Compound, Case, Method, Remark, Smallest bond length d(Ir–Ir) [Å], Upper end of the Ir–Ir bond-length range [Å], Iridium–carbon bond distance to the adsorbate [Å], Iridium–tungsten bond distance to the adsorbate [Å]
bare Ir(111) slab, "surface Ir atom (bonded to 9 Ir, and to C and W of the adsorbate; 0.2 Å above the adsorbate-free surface's top heavy atom; one of 2 alike) beside the adsorbed product of the step W(CO)6 → W(CO)5* + CO*, 0.98 nm⁻² coverage", r2SCAN+rVV10, the product may have lower forms, 2.70, 2.87, 2.02, 2.77